First-principles data

Task: estimate the HSE06 result for BaCa2P2 in P-3m1, trigonal.
Answer: calculated E_g 2.2 eV

Task: estimate the an index that was given by hand result for Ta6InSn in Pm-3, cubic (gap: HSE06) (remark: with an index that was given by hand).
Answer: reticle-induced offset in best focus between two pitches 17.2 nm, thickness needed to block 193 nm light to OD 3 53 nm, photomask dense-line image contrast 93.1 %, 193 nm refractive index (RI) of the film 0.60 and film k at 193 nm 2.19